Calculated properties

Compound, System, Theory, Remark, Result
"SiO2(101) (α-cristobalite, 4.9 single silanols/nm²)", "band of the O-H stretch of OH bonded to Si (one mode per cell) at the reacting site before the step B-O-H* + Hf(NMe2)4 → B-O-Hf(NMe2)3* + HNMe2 (earlier: BCl3 binds at O-H and loses Cl as HCl, then H2O replaces the grafted group's Cl with OH, releasing HCl (twice)), A_cell = 1.6 nm²", rev-vdW-DF2, not checked against measurements, "infrared intensity (per cell, field normal to the surface) 18 km/mol"
β-Si3N4(10-10) with 4.5 NH2 and 4.5 NH per nm², "band of the antisymmetric N-H stretch of NH2 bonded to Si (one mode per cell) at the reacting site after the step N-H* + Hf(NMe2)4 → N-Hf(NMe2)3* + HNMe2, 1.3 nm² cell", rev-vdW-DF2, not checked against measurements; the product may have lower forms, "infrared intensity (per cell, field normal to the surface) 0.4 km/mol"
H-terminated Si(111), "band of the bend of GeH bonded to three Si (4 modes per cell) at the reacting site before the step H* + H* → H2(g) (at two neighbouring top atoms (Ge-H and Ge-H)), A_cell = 1.2 nm²", r2SCAN+rVV10, not checked against measurements, "infrared intensity (per cell, field normal to the surface) 0.0 km/mol"
a-InGaZnO4 (6.9 OH/nm²), "band of the symmetric Si-Cl stretch of Cl bonded to Si (mixed with the skeletal bend at Si bonded to two Cl, O and Si; the 3rd highest in wavenumber of 3 such; one mode per cell) at the reacting site before the step O-H* + O-Si(SiCl3)Cl2* → (O)2Si(SiCl3)Cl* + HCl (earlier: Si2Cl6 binds at O-H and loses Cl as HCl; SiCl3 = trichlorosilyl), A_cell = 1.2 nm²", PBEsol, "not checked against measurements; one small patch, and a learned potential made the glass; rough, from few k-points", "infrared intensity (per cell, summed over both in-plane directions) 13 km/mol"